First-principles data

Crystal & Space group & System & Functional & Result \\
\hline
ZrRhAl2 & P4/mmm & - & LDA & density of states within about 0.2 eV of the Fermi level 0.607 states/eV per atom; mean Fermi velocity 4.384 10⁵ m/s \\
RhPt2Sn & P4/mmm & - & r²SCAN & density of states within about 0.2 eV of the Fermi level 0.628 states/eV per atom; mean Fermi velocity 3.055 10⁵ m/s \\
layered perovskite Sr$_2$VO$_4$ & - & - & AM05 & density of states within about 0.2 eV of the Fermi level 0.325 states/eV per atom; spin polarisation near the Fermi level 82.02 %; largest spin moment on one atom 0.748 μB \\
Fe$_2$Si & P$\bar{3}$m1 & +1% (0001) biaxial strain, out-of-plane dimension fixed & GGA-PBEsol & density of states within about 0.2 eV of the Fermi level 0.587 states/eV per atom; spin polarisation near the Fermi level 51.23 %; largest spin moment on one atom 2.573 μB; energy relative to the unstrained cell 4.068 meV/atom; mean in-plane stress, positive in tension 6.091 GPa \\
Ti$_4$Fe & I4/m & - & r²SCAN & density of states within about 0.2 eV of the Fermi level 1.212 states/eV per atom \\
Au$_2$NiIn & I4/mmm & in the Au$_2$AgIn lattice & GGA-PBEsol & density of states within about 0.2 eV of the Fermi level 0.558 states/eV per atom; mean Fermi velocity 7.056 10⁵ m/s; largest spin moment on one atom 0.000 μB; Drude plasma energy (mean over directions) 6.632 eV; Drude plasma energy (in the basal plane) 6.599 eV; Drude plasma energy (along c) 6.699 eV \\
MoCo$_2$B$_4$ & Immm & - & r²SCAN & density of states within about 0.2 eV of the Fermi level 0.256 states/eV per atom \\
Pd$_3$Si$_2$ & R$\bar{3}$m & biaxial ε$_∥$ = -2.4%, (0001) plane & GGA-PBEsol & density of states within about 0.2 eV of the Fermi level 0.459 states/eV per atom; mean in-plane stress, positive in tension -7.566 GPa \\
W$_3$NbC$_2$N$_2$ & Pmm2 & in the Ta$_3$NbC$_2$N$_2$ lattice & HSE06 & density of states within about 0.2 eV of the Fermi level 0.250 states/eV per atom \\
Ti$_3$S$_2$Se$_4$ & P$\bar{3}$m1 & - & optB88-vdW & density of states within about 0.2 eV of the Fermi level 0.258 states/eV per atom \\
ScCo$_2$Hf & Fm$\bar{3}$m & - & HSE06 & density of states within about 0.2 eV of the Fermi level 0.346 states/eV per atom; spin polarisation near the Fermi level 46.05 %; largest spin moment on one atom 1.506 μB \\
CuInAg & P2$_1$/m & in the CuInSn lattice & LDA & density of states within about 0.2 eV of the Fermi level 0.347 states/eV per atom \\
Mg$_4$IrPtSi$_2$ & P$\bar{6}$m2 & - & GGA-PBEsol & density of states within about 0.2 eV of the Fermi level 0.164 states/eV per atom; shear modulus (Hill average) 71.86 GPa; Young's modulus (Hill average) 177.6 GPa; elastic constant C11 256.2 GPa; elastic constant C12 113.3 GPa; elastic constant C13 39.69 GPa \\
NbMo$_2$ & Cmcm & external pressure of 2 GPa & r²SCAN & density of states within about 0.2 eV of the Fermi level 0.480 states/eV per atom \\
Ca$_2$NiPtGa & Imm2 & external pressure of 6 GPa & MS-PBEl & density of states within about 0.2 eV of the Fermi level 0.474 states/eV per atom \\
HfNi$_2$As$_2$ & P$\bar{3}$m1 & - & vdW-DF3-opt2 & density of states within about 0.2 eV of the Fermi level 0.583 states/eV per atom \\